Calculated properties

PBEsol ΔSCF on r2SCAN+rVV10 geometries run on bare β-Si3N4(0001), F atom (bonded to Si of the surface; one of 2 alike) of reacted XeF2 (split into Xe (on Si) and 2 × F (on Si)), coverage 0.67 per nm² (remark: not checked against measurements; the surface is metastable, as it has a lower form; other products may be lower) finished: F 1s binding energy shift relative to F bonded to Xe in gas-phase XeF2 = -0.50 eV
r2SCAN ΔSCF on r2SCAN+rVV10 geometries run on aminated m-HfO2(001) (3.8 μ-NH2 nm⁻², 3.8 μ-OH nm⁻²), F atom (bonded to B) of intact adsorbed BF3, adsorption density 0.95 nm⁻² (remark: not checked against measurements; the surface is metastable, as it has a lower form) finished: F 1s binding energy shift relative to F bonded to B in gas-phase BF3 = -4.34 eV, initial-state term of ΔE_B(F 1s) relative to F attached to B in BF3 gas = -2.66 eV, screening contribution to the F 1s binding energy shift with respect to F bound to B in gaseous BF3 = -1.68 eV
HSE06 ΔSCF on r2SCAN+rVV10 geometries run on fluorinated bixbyite Y2O3(111), with 3.1 bridging F per nm², F atom (in C5HF6O2; bonded to C; 3.2 Å above the adsorbate-free surface's top heavy atom; one of 3 alike) of reacted hexafluoroacetylacetone (enol) (split into C5HF6O2 (on Y) and H (on O)), coverage 0.52 per nm² (remark: not checked against measurements; other products may be lower) finished: core-level F 1s binding-energy shift relative to F bonded to C in gaseous Hhfac, a mean over 3 such atoms = -1.18 eV
r2SCAN ΔSCF on r2SCAN+rVV10 geometries run on hydroxylated monoclinic ZrO2(-111), with 4.5 bridging OH per nm², F atom (bonded to Xe) of intact adsorbed XeF2, coverage 0.75 per nm² (remark: not checked against measurements; at best metastable, as a reacted form is lower; less sure, as electrons probably drifted into a level that the hole pulls down) finished: F 1s binding energy shift relative to F bonded to Xe in gas-phase XeF2 = -1.46 eV, screening contribution to the F 1s binding energy shift with respect to F bound to Xe in gaseous XeF2 = -1.99 eV